Calculated properties

Q: What does PBE0-D3(BJ)//ωB97X-D3(BJ) give for the gas-phase dissociation YCl3(NMe3) → YCl2(NMe3) + Cl (remark: not checked against measurements)?
A: The bond cleavage energy at 0 K is 5.67 eV.

Task: estimate the ωB97M-V//ωB97X-D3(BJ) result for the gas-phase dissociation SeCl(NHtBu) → SeCl + NHtBu (remark: not checked against measurements).
Answer: bond cleavage energy at 0 K 2.51 eV

Q: What does ωB97M-V//ωB97X-D3(BJ) give for the gas-phase dissociation Co(CO)(NO)(NMe3) → Co(CO)(NO) + NMe3 (remark: not checked against measurements; spin-contaminated)?
A: The bond cleavage energy at 0 K is 1.25 eV.

Q: What does r2SCAN-D4//ωB97X-D3(BJ) give for the gas-phase dissociation Zr(NMe2)3(SMe) → Zr(NMe2)2(SMe) + NMe2 (remark: not checked against measurements)?
A: The bond cleavage energy at 0 K is 3.60 eV.

Q: What does ωB97M-V//ωB97X-D3(BJ) give for the gas-phase dissociation ScH(OiPr)2 → Sc(OiPr)2 + H (remark: not checked against measurements)?
A: The bond cleavage energy at 0 K is 3.12 eV.

Task: estimate the CCSD(T)//ωB97X-D3(BJ) result for the gas-phase dissociation AlMe3(py) → AlMe2(py) + CH3 (py: pyridine) (remark: not checked against measurements).
Answer: bond cleavage energy at 0 K 3.16 eV

Task: estimate the PBE0-D3(BJ)//ωB97X-D3(BJ) result for the gas-phase dissociation Sn(OH)(iPr-amd) → Sn(iPr-amd) + OH (iPr-amd: N,N'-diisopropylacetamidinato) (remark: not checked against measurements).
Answer: bond cleavage energy at 0 K 3.77 eV

Task: estimate the CCSD(T)//ωB97X-D3(BJ) result for the gas-phase dissociation Sb(NHMe)3 → Sb(NHMe)2 + NHMe (remark: not checked against measurements).
Answer: bond cleavage energy at 0 K 2.68 eV

Q: What does B2GP-PLYP-D3(BJ)//ωB97X-D3(BJ) give for the gas-phase dissociation BMe2(acac) → BMe2 + acac (acac: acetylacetonato) (remark: not checked against measurements)?
A: The bond cleavage energy at 0 K is 5.64 eV.

Q: What does CCSD(T)//ωB97X-D3(BJ) give for the unimolecular decomposition of HfF4(PH3)(g) to HfF3(PH3)(g) and F(g) (remark: not checked against measurements)?
A: The bond cleavage energy at 0 K is 7.04 eV.

Task: estimate the B2GP-PLYP-D3(BJ)//ωB97X-D3(BJ) result for the gas-phase dissociation As(NH2)(NHtBu)2 → As(NH2)(NHtBu) + NHtBu (remark: not checked against measurements).
Answer: bond cleavage energy at 0 K 2.75 eV

Task: estimate the B2GP-PLYP-D3(BJ)//ωB97X-D3(BJ) result for the gas-phase dissociation SeCl(OtBu) → SeCl + OtBu (remark: not checked against measurements).
Answer: bond cleavage energy at 0 K 2.45 eV